(0001) ilmenite-type MnZnO3 surface
functional: r2SCAN
surface energy per unit area: 0.65 J m-2

monoclinic VHf7Sr8N16 (space group C2/m, monoclinic)
functional: r2SCANh
mass per unit volume: 8.25 g/cm³
formation energy with respect to competing phases: 87 meV atom⁻¹

Ni2C6P2O9 (space group P-43m)
functional: an optimally tuned hybrid
calculated Eg: 5.84 eV

Cd12Zn3PdTe16 (space group Fmm2)
functional: r2SCAN+rVV10
mass per unit volume: 5.84 g/cm³
atomization energy per atom: 2.50 eV per atom

tetragonal GaMg2AgTe4 (space group I-42m, tetragonal), sodium in an interstitial position
functional: r2SCAN+rVV10, against HSE06's band edges
defect donor level below the conduction band edge: 0.45 eV
ionization energy of the deepest defect level, measured from the nearer band edge: 0.45 eV

monoclinic Na2ZnNbP3O12 (space group Cc, monoclinic)
functional: HSE06
calculated direct gap Eg^dir: 4.05 eV
calculated band gap with SOC: 4.03 eV
mass per unit volume: 3.34 g/cm³
formation energy with respect to competing phases: 53 meV atom⁻¹

monoclinic Ba2GeP2 (space group P2_1/c, monoclinic)
functional: r2SCAN+rVV10
compression modulus: 42 GPa

Li2MgSiSe4 (space group Pmn21)
functional: r2SCAN+rVV10
compression modulus: 38 GPa

(100) tetragonal Ag2SrSiS4 surface (space group I-42m, tetragonal)
functional: r2SCAN
surface energy per unit area: 0.33 J m-2

cubic ordered AlSb0.125As0.875 (space group F-43m, cubic)
functional: HSE06
magnetization M: 0.00 Bohr magnetons per atom

monoclinic GaBeCuSe3 (space group Cm, monoclinic)
functional: HSE06+D3
calculated Eg: 1.98 eV

TlInS2-III (space group P63/mmc), (0001) surface
functional: r2SCAN+rVV10
valence band maximum below the vacuum level: 4.53 eV

tetragonal Zn2SiTe4 (space group I-4, tetragonal)
functional: r2SCAN+rVV10
calculated direct gap Eg^dir: 1.40 eV

(110) orthorhombic NbZrGe surface (space group Pnma, orthorhombic)
functional: r2SCAN
work function φ: 3.81 eV

triclinic Ti16Bi7LuO44 (space group P1, triclinic)
functional: r2SCANh
atomic volume: 12.1 Å^3/atom

β-HfMo2O8 (space group C2/c)
functional: r2SCAN
STH level depth: 1.73 eV
energy gain upon hole self-trapping: 0.54 eV
O-centered hole polaron level depth: 1.73 eV